Calculated properties

## wurtzite AlN (space group P63mc), Ca on Al's site next to Mg on Al's site, charge -1, spin 1/2, about Cs symmetry, nucleus: N with 2 Al at 1.86 Å, 1 Mg at 2.08 Å and 1 Ca at 2.19 Å, with the most spin
PBEsol on HSE06 geometries results
¹⁴N isotropic hyperfine coupling constant: 15.0 MHz
dipolar hyperfine coupling T of ¹⁴N (A∥ = A_iso + 2T): 27.5 MHz
quadrupolar coupling constant CQ for nitrogen-14: 4.01 MHz
integrated spin magnetization in the atom's Voronoi volume: 0.591 electrons